Calculated properties

We ran DFT (r2SCAN) on an H atom (neighbours Zn at 1.68 Å (which has 5 O); nearest O at 2.38 and 2.49 Å) with the most spin in its sphere at interstitial H (charge 0; as H on metal; nearest metals Zn at 1.7 Å, Zn at 2.4 Å, Ga at 2.6 Å, Zn at 2.9 Å and Ga at 3.0 Å) in a-GaZnO (Ga:Zn = 1:1) (remark: a learned potential made the glass; this form is never the stable one in HSE06) and found that its ¹H isotropic hyperfine coupling constant is 909 MHz, its ¹H HFCC (smallest-magnitude principal component) is 907 MHz, its ¹H hyperfine coupling tensor principal component (intermediate in magnitude) is 909 MHz and its ¹H hyperfine coupling tensor principal component (largest in magnitude) is 912 MHz.

When an H atom (neighbours Ga at 1.58 Å (which has 3 O); nearest O at 2.79 and 2.94 Å) at an O vacancy holding one H (charge 0; as H on metal; the missing O was bonded to 3 Ga; nearest metals Ga at 1.9 Å, Ga at 2.0 Å, Ga at 2.4 Å, Ga at 3.4 Å and Ga at 3.6 Å) in glassy Ga₂O₃ is calculated with LAK on r²SCAN geometries (remark: not checked against measurements; a learned potential made the glass; it may ionize in a larger cell; this form is never the stable one in HSE06), the ¹H isotropic hyperfine coupling constant is -59.1 MHz, the ¹H HFCC (smallest-magnitude principal component) is -30.5 MHz, the ¹H hyperfine coupling tensor principal component (intermediate in magnitude) is -73.1 MHz and the ¹H hyperfine coupling tensor principal component (largest in magnitude) is -73.8 MHz.

When an H atom (neighbours Zn at 1.77 Å (which has 5 O); nearest O at 2.33 and 2.33 Å; H at 2.25 Å) with the most spin in its sphere at an O vacancy holding two H (charge +1; as two H on metals; the missing O was bonded to 3 Ga and 1 Zn; nearest metals Ga at 1.8 Å, Ga at 2.0 Å, Ga at 2.4 Å, Zn at 2.5 Å and Ga at 3.5 Å) in amorphous In-Ga-Zn oxide (In:Ga:Zn = 1:4:1) is calculated with DFT (r2SCAN) (remark: a learned potential made the glass; the structure isn't a minimum in HSE06; this form is never the stable one in HSE06), the ¹H isotropic hyperfine coupling constant is 1065 MHz, the ¹H HFCC (smallest-magnitude principal component) is 1062 MHz, the ¹H hyperfine coupling tensor principal component (intermediate in magnitude) is 1066 MHz and the ¹H hyperfine coupling tensor principal component (largest in magnitude) is 1067 MHz.

When an H atom (neighbours Zn at 1.69 Å (which has 4 O), In at 2.07 Å (5 O); nearest O at 2.32 and 2.45 Å) at interstitial H (charge 0; as H on metal; nearest metals Zn at 1.7 Å, In at 2.1 Å, Zn at 2.6 Å, In at 2.8 Å and In at 3.0 Å) in amorphous In-Ga-Zn-O (In:Ga:Zn = 2:1:1) is calculated with LAK on r²SCAN geometries (remark: a learned potential made the glass; the structure isn't a minimum in HSE06; this form is never the stable one in HSE06), the ¹H isotropic hyperfine coupling constant is 543 MHz, the ¹H HFCC (smallest-magnitude principal component) is 540 MHz, the ¹H hyperfine coupling tensor principal component (intermediate in magnitude) is 542 MHz and the ¹H hyperfine coupling tensor principal component (largest in magnitude) is 546 MHz.

When an H atom (neighbours Ga at 1.60 Å (which has 3 O), Zn at 2.14 Å (4 O), Zn at 2.25 Å (3 O); nearest O at 2.59 and 2.68 Å) at an O vacancy holding one H (charge 0; as H on metal; the missing O was bonded to 1 Ga and 3 Zn; nearest metals Ga at 1.7 Å, Zn at 2.2 Å, Zn at 2.3 Å, Zn at 2.7 Å and Zn at 3.3 Å) in amorphous Ga-Zn oxide (Ga:Zn = 1:5) is calculated with DFT (r2SCAN) (remark: not checked against measurements; a learned potential made the glass; it may ionize in a larger cell; this form is never the stable one in HSE06), the ¹H isotropic hyperfine coupling constant is 10.2 MHz, the ¹H HFCC (smallest-magnitude principal component) is 9.3 MHz, the ¹H hyperfine coupling tensor principal component (intermediate in magnitude) is 9.6 MHz and the ¹H hyperfine coupling tensor principal component (largest in magnitude) is 11.8 MHz.

When an H atom (neighbours Zn at 1.64 Å (which has 4 O), Zn at 1.78 Å (3 O); nearest O at 2.18 and 2.37 Å) with the most spin in its sphere at interstitial H (charge 0; as H on metal; nearest metals Zn at 1.6 Å, Zn at 1.8 Å, In at 2.7 Å, Zn at 2.9 Å and Zn at 2.9 Å) in a-InZnO (In:Zn = 1:5) is calculated with HSE06 on r²SCAN geometries (remark: a learned potential made the glass; the structure isn't a minimum in HSE06; this form is never the stable one in HSE06), the ¹H isotropic hyperfine coupling constant is 781 MHz, the ¹H HFCC (smallest-magnitude principal component) is 779 MHz, the ¹H hyperfine coupling tensor principal component (intermediate in magnitude) is 782 MHz and the ¹H hyperfine coupling tensor principal component (largest in magnitude) is 783 MHz.

We ran LAK on r²SCAN geometries on an H atom (neighbours In at 1.92 Å (which has 3 O), In at 1.93 Å (4 O); nearest O at 2.59 and 2.63 Å) at an O vacancy holding one H (charge 0; as H on metal; the missing O was bonded to 2 In and 1 Zn; nearest metals In at 1.8 Å, In at 2.0 Å, In at 2.6 Å, Ga at 3.2 Å and Ga at 3.3 Å) in a-InGaZnO₄ model prepared by cooling at 270 K/ps (remark: not checked against measurements; a learned potential made the glass; this form is never the stable one in HSE06) and found that its ¹H isotropic hyperfine coupling constant is 59.1 MHz, its ¹H HFCC (smallest-magnitude principal component) is 56.3 MHz, its ¹H hyperfine coupling tensor principal component (intermediate in magnitude) is 56.8 MHz and its ¹H hyperfine coupling tensor principal component (largest in magnitude) is 64.2 MHz.

When an H that isn't a hydroxyl's at interstitial H (charge 0; with a neutral H atom or a hole on O) in amorphous In-Ga-Zn oxide (In:Ga:Zn = 1:2:1) is calculated with HSE06 on r²SCAN geometries (remark: a learned potential made the glass; such forms are almost never the stable ones; some sites aren't minima in HSE06; some sites ionize in HSE06), the A_iso(¹H) (avg. of 9 sites) is 1072 MHz, the ¹H isotropic hyperfine coupling a_iso (lowest of 9 sites) is 850 MHz, the highest ¹H isotropic hyperfine coupling A_iso among 9 sites is 1263 MHz and the variability (1 SD) of the Fermi contact term of the ¹H hyperfine interaction across 9 sites is 125 MHz.

We ran DFT (r2SCAN) on an H atom (neighbours In at 2.19 Å (which has 5 O); nearest O at 2.55 and 2.68 Å; H at 0.787 Å) at an O vacancy holding two H (charge +1; as H2; the missing O was bonded to 2 In and 2 Zn; nearest metals In at 2.1 Å, Zn at 2.3 Å, In at 2.6 Å, Zn at 3.0 Å and Ga at 3.4 Å) in amorphous In-Ga-Zn-O (In:Ga:Zn = 1:1:2) (remark: not checked against measurements; a learned potential made the glass; it may ionize in a larger cell; this form is never the stable one in HSE06) and found that its ¹H isotropic hyperfine coupling constant is -19.5 MHz, its ¹H HFCC (smallest-magnitude principal component) is 5.6 MHz, its ¹H hyperfine coupling tensor principal component (intermediate in magnitude) is -31.4 MHz and its ¹H hyperfine coupling tensor principal component (largest in magnitude) is -32.8 MHz.

When an H atom (neighbours Zn at 1.68 Å (which has 4 O), In at 2.39 Å (5 O); nearest O at 2.44 and 2.60 Å) with the most spin in its sphere at interstitial H (charge 0; as H on metal; nearest metals Zn at 1.7 Å, In at 2.4 Å, Zn at 2.8 Å, In at 2.9 Å and Zn at 3.1 Å) in amorphous In-Zn oxide (In:Zn = 1:2) is calculated with DFT (r2SCAN) (remark: a learned potential made the glass; the structure isn't a minimum in HSE06; this form is never the stable one in HSE06), the ¹H isotropic hyperfine coupling constant is 731 MHz, the ¹H HFCC (smallest-magnitude principal component) is 729 MHz, the ¹H hyperfine coupling tensor principal component (intermediate in magnitude) is 730 MHz and the ¹H hyperfine coupling tensor principal component (largest in magnitude) is 733 MHz.

When an H atom (neighbours Ga at 1.78 Å (which has 4 O); nearest O at 1.94 and 2.50 Å) at interstitial H (charge 0; as H on metal; nearest metals Ga at 1.8 Å, Zn at 2.6 Å, Zn at 2.7 Å, Ga at 2.7 Å and In at 3.1 Å) in amorphous In-Ga-Zn-O (In:Ga:Zn = 5:1:6) is calculated with LAK on r²SCAN geometries (remark: a learned potential made the glass; this form is never the stable one in HSE06), the ¹H isotropic hyperfine coupling constant is 899 MHz, the ¹H HFCC (smallest-magnitude principal component) is 891 MHz, the ¹H hyperfine coupling tensor principal component (intermediate in magnitude) is 899 MHz and the ¹H hyperfine coupling tensor principal component (largest in magnitude) is 906 MHz.

When an H atom (neighbours Ga at 1.75 Å (which has 4 O), Ga at 2.03 Å (3 O), Ga at 2.19 Å (3 O); nearest O at 2.33 and 2.64 Å) at an O vacancy holding one H (charge 0; as H on metal; the missing O was bonded to 3 Ga; nearest metals Ga at 1.3 Å, Ga at 1.7 Å, Ga at 2.8 Å, Ga at 3.3 Å and Ga at 3.5 Å) in a-GaZnO (Ga:Zn = 5:1) is calculated with DFT (r2SCAN) (remark: not checked against measurements; a learned potential made the glass; this form is never the stable one in HSE06), the ¹H isotropic hyperfine coupling constant is 174 MHz, the ¹H HFCC (smallest-magnitude principal component) is 163 MHz, the ¹H hyperfine coupling tensor principal component (intermediate in magnitude) is 164 MHz and the ¹H hyperfine coupling tensor principal component (largest in magnitude) is 196 MHz.